unmodified copper (111), ordered monolayer of the thiol C6H5F9S (R-SH → RS* + ½ H2, R = 1H,1H,2H,2H-perfluorohexyl), 2.6 molecules per nm², 1 per cell by r2SCAN+rVV10 on rev-vdW-DF2 geometries (remark: not checked against measurements; without the metal adatoms that real thiolates bind) => reaction energy per molecule (from the uncoated surface and the gas, negative if favourable) -1.72 eV